Hf2Zr3N5 (C2/m) / DFT (PBEsol) / average volume per atom: 11.6 Å3/atom
wurtzite Si₀.₅Ge₀.₅ (P6₃mc, hexagonal), +2.4% [112̄0] uniaxial strain / DFT (r2SCAN) / strain-induced change in total energy: 6.086 meV atom⁻¹ / axial stress under uniaxial loading (tensile positive): 3.741 GPa
rhombohedral ordered K₀.₅Li₀.₅NbO₃ (R3, rhombohedral), (0001) in-plane biaxial strain of -2% / DFT (PBE) / unit cell dimension a: 5.250 Å / unit-cell edge length c: 19.09 Å / theoretical density: 3.585 g/cc / ⟨dNN⟩: 1.977 Å / shortest K nearest-neighbour distance: 2.701 Å / maximum distance from K to its first-shell neighbors: 2.842 Å
orthorhombic silica (Pccn, orthorhombic) / DFT (PBEsol) (remark: doubtful) / hole effective mass mh* harmonically averaged over directions: 2.295 m₀
orthorhombic MnReO₃F₂ (Cmcm, orthorhombic) / DFT (r2SCAN) / largest single-site spin moment (m_max): 4.540 μ_B
high-temperature clinoenstatite (magnesium metasilicate) (C2/c, monoclinic), -0.5% [100] uniaxial strain / DFT (PBE) / maximum distance from O to its first-shell neighbors: 1.681 Å / mean lateral strain ε_lat: 0.155 %
trigonal In₂Ga₃AlP₆ (P3m1, trigonal) / GFN1-xTB (tight binding) / elastic modulus C44: 26.31 GPa
In4SbAs3 (P3m1) / DFT (PBEsol) (remark: doubtful) / theoretical density: 5.659 g/cc
monoclinic indium germanate, -2% [010] uniaxial strain / DFT (PBEsol) / calculated band-gap energy: 2.03 eV [observed: unstrained In2Ge2O7 (C2/m): band gap = 4.43 eV]
Li2TaNbO6 (R3), -1.2% biaxial strain in the (0001) plane / DFT (PBE) / hole effective mass mh* harmonically averaged over directions: 1.832 m₀ / strain-induced change in total energy: 3.642 meV atom⁻¹ / mean in-plane stress (negative in compression): -3.872 GPa
CoCuAl (Pm), at 5 GPa / DFT (PBE) / magnetic moment per atom: 0.17 μB per atom
ZrNbN2 (P-6m2), +1% biaxial strain in the (0001) plane / DFT (PBEsol) / lowest zone-centre optic mode frequency (negative when imaginary): 157.9 cm⁻¹
Sc2InN3 (P-3m1), +2% biaxial strain in the (10-10) plane, other dimensions held / DFT (r2SCAN) / calculated band-gap energy: 1.11 eV
rhombohedral TiBiFe₂O₆ (R3, rhombohedral), -2.4% [0001] uniaxial strain / LAK / density of states within about 0.2 eV of the Fermi energy: 0.706 states/eV per atom / spin polarization near the Fermi level: -22.12 % / largest single-site spin moment (m_max): 3.875 μ_B
HfTiSe4, sheet / DFT (r2SCAN) / calculated minimum direct energy gap: 0.149 eV
GeSi3C3Sn (Pm), at 10 GPa / DFT (PBE) / density of states within about 0.2 eV of the Fermi energy: 0.110 states/eV per atom